Calculated properties

compound; symmetry; system; functional; remark; minimum stable charge state [e]
rock-salt lead selenide; -; lead-site carbon (C_Pb); DD-RSH-CAM; "a lower state may be missing; a further charge may be stable; this method missed its lab check"; 0.00
ordered Sc0.125Al0.875N; Cm; tungsten interstitial (W_i), alloy with an ordered atomic arrangement; DD-RSH-CAM; "a lower state may be missing; a charge may not be stable; a further charge may be stable; this method missed its lab check"; -3
ordered In0.25Al0.75P; P-43m; aluminum-site iridium (Ir_Al), alloy with an ordered atomic arrangement; DD-RSH-CAM; a charge may not be stable; -2
As2Se3; C2/m; Au on As's site, on the 4i site with 3 Se neighbours at a mean 2.47 Å; r2SCAN+rVV10 with HSE06 band edges; "a lower state may be missing; this method missed its lab check"; -2